PBEsol predicts that AlSrB2O6 (R-3) has a V/N of 10.8 Å³/atom.